With HSE06 on r2SCAN geometries, we obtain for an O atom (bonded to 3 Ga at 1.78 to 1.92 Å) in amorphous-phase InGaZnO4 (defect-free, quenched sample 3) (remark: such values missed their lab check; a learned potential made the glass) a ¹⁷O quadrupole coupling constant (C_Q) of 5.24 MHz.